compound; space group; case; theory; remark; result
AlF3 in its bulk form; R-3c; etch reaction AlF3(s) + 2 Htfac(g) → AlF(tfac)2(g) + 2 HF(g) (tfac = trifluoroacetylacetonate); ωB97M-V//r2SCAN+rVV10; only r2SCAN+rVV10 has a lab check's verdict; overall reaction energy, normalised to the number of atoms removed 2.10 eV
a-In–Ga–Zn–O with cation ratio In:Ga:Zn = 4:1:1; -; "O atom (bonded to 2 In and 1 Ga; 3.53 Å from the defect) at an O vacancy holding one H (charge -1; as H on metal; the missing O was bonded to 3 In; nearest metals In at 1.4 Å, In at 2.2 Å, In at 2.6 Å, In at 3.6 Å and Ga at 3.8 Å)"; HSE06 on r2SCAN geometries; "such values missed their lab check; a learned potential made the glass; metals trap two of the electrons, and in HSE06 such forms are almost never as stable as charge +1; includes a lasting rearrangement of the glass"; C_Q(¹⁷O) 4.64 MHz
(111) surface of germanium with every outermost atom terminated by a single hydrogen atom; -; etch step (*Ge)GeH2Cl → *GeH + GeHCl(g) (GeHCl leaving), simulation box with 1.25 nm² in-plane area; HSE06-D3(BJ)//r2SCAN+rVV10; "its k-points omit Γ, so the gap may be too wide; the saddle covers only part of the step"; theoretical gap between the highest occupied and lowest unoccupied levels of the thin slab at the TS, including surface states 1.81 eV
CH3CH2OH* → CH3CHOH* + H* on Ru(0001) with 1.9 nm⁻² of preadsorbed 1,3-cyclohexadiene; -; 1.59 nm² cell, chd: 1,3-cyclohexadiene; harmonic transition-state theory on optB88-vdW//rev-vdW-DF2; the same calculation in rev-vdW-DF2 missed its lab check on clean surfaces' barriers; "log10 of the forward rate constant in s⁻¹ at 200 °C 4.9; log10 of the forward rate constant in s⁻¹ at 300 °C 6.2; log10 of the forward rate constant in s⁻¹ at 400 °C 7.1; base-10 logarithm of the per-site reverse rate constant in s⁻¹ at 300 °C and unit coverages 5.4"